First-principles data

| formula | symmetry | system | functional | remark | result |
|---|---|---|---|---|---|
| Ca₆Rb₂Si₄O₁₅ | P2/c | - | r2SCAN | - | bulk modulus B 95 GPa |
| Zn₆RhCa₂ | R3̄m | - | r2SCAN | - | bulk modulus B 75 GPa |
| VBa₆O₈ | Fm3̄m | - | r2SCAN | - | atomic volume 20 Å³ per atom |
| Rh₅Mg₂U | I4/mmm | face: (1 1 4) | r2SCAN | - | surface energy γ of the (114) face with its energetically favored termination 1.68 J m-2 |
| Bi4HgSe7 | C2/m | - | r2SCAN+rVV10 | - | atomic volume 28 Å³ per atom |
| Sc3Ga5O12 | Ia-3d | Ca on Sc's site | r2SCAN, against HSE06's band edges | - | donor transition level below the conduction band minimum 4.53 eV; acceptor charge transition level referenced to the VBM 1.00 eV; ionisation energy of the defect's deepest level with respect to the closer band edge 1.00 eV |
| Rh16W7SeO48 | Fmmm | (100) surface | r2SCAN | - | surface energy σ 1.4 J m-2 |
| NiLiN | P4/mmm | (110) surface | r2SCAN | - | surface energy σ 0.4 J m-2 |
| Ca₂SbH | P4/nmm | (001) surface, against: InP | band alignment (HSE06, as a correction to r2SCAN+rVV10) | - | HSE06 conduction band offset relative to InP 1.84 eV; hole barrier height Φ_h from InP (HSE06) -2.26 eV; minimum band offset relative to InP (HSE06) -2.26 eV |
| AlFe₅Si₄ | P2₁2₁2₁ | - | r2SCAN | - | formation energy from the elements -0.3 eV/atom |
| Ag2CdGeTe2Se2 | C2 | (100) surface | the study of adsorption in HSE06+D4 (starting from r2SCAN+rVV10's structures) | - | hydrogen adsorption energy E_ads at the HSE06-D4 level 1.19 eV |
| Nb₁₅C₈As | Cm | - | r2SCAN | - | net magnetic moment μ 0.0 μ_B/atom |
| Cr₂AlS₄ | Fd3̄m | - | r2SCAN | - | modulus of rigidity (G) 37 GPa; tensile modulus 97 GPa |
| Th2Cu | I4/mcm | - | r2SCAN | - | formation energy from the elements -0.1 eV/atom |
| PbZrY | P4/nmm | - | r2SCAN | the magnetic order is undecided | net magnetic moment μ 0.0 μ_B/atom |
| rhombohedral Sn₂K₂O₃ | - | (0001) surface | r2SCAN+rVV10 | may be polar | surface energy σ 0.6 J m-2 |